Q: What does DFT-r2SCAN give for the Ge dangling bond backed by Si_2Ge, with added O, in the interface region of SiO$_2$ on a strain-relaxed Si$_{0.5}$Ge$_{0.5}$(001) substrate (Si$_{0.5}$Ge$_{0.5}$ side of interface 1, d = 0.9 Å) (remark: one site in one model; one charge is only metastable; a lower structure may be missing; the passivant also bonds to other atoms; its rebonding leaves an atom further out short of a bond; the same calculation in HSE06 missed its lab check)?
A: The defect transition level (+1/0) above E$_V$ of Si$_{0.5}$Ge$_{0.5}$ is -0.17 eV.

Q: What does TASK give for a Si vacancy with added 3 H near the interface of pseudomorphic Si0.5Ge0.5 on Si(001) (distance from interface 1 into the Si: 3.4 Å) (remark: one site in one model; the same calculation in HSE06 missed its lab check)?
A: The defect transition level (0/-1) above E$_V$ of Si$_{0.5}$Ge$_{0.5}$ is 0.40 eV.